aluminum orthotantalate (I4_1md), neutral O-site vacancy (V_O), at the O-rich extreme by r²SCAN => formation energy 6.93 eV
anatase titanium(IV) oxide by r²SCAN+rVV10 (on a learned potential's structures, which DFT didn't relax again where its forces were small, with any size correction from that potential's own relaxations) => migration barrier for O by vacancies in all three directions 1.37 eV
CoCN2 (P63/mmc), interstitial Ne by r²SCAN => binding energy of one added Ne atom -2.89 eV, volume that one added Ne atom takes up 13.6 Å³, change of the cell's net moment with one Ne atom added 0.00 μB
B2 YRh by LDA => calculated band gap 0.00 eV